Simulation summary

Within HSE06 hybrid DFT, H_i in amorphous InGaZnO4 with a low mass density of 5.53 g/cm³ (EF at CBM, ½H2 as reference state, 168-atom structure no. 2) (remark: a learned potential made the glass; the activation energy is too high, to judge by measurements) is found to have an E_f + Em (lowest formation energy, long-range migration barrier), q = +1 of 0.36 eV.